{"formula": "NaAu7O4", "sg": "C2/m", "xc": "SevenNet-l3i5 (machine-learned potential)", "formation energy [eV/atom]": -0.2}
{"formula": "SnGeSi2O8", "sg": "P1", "case": "uniaxial strain ε = -0.75% along [001]", "xc": "r2SCAN", "volume [Å³/atom]": 18}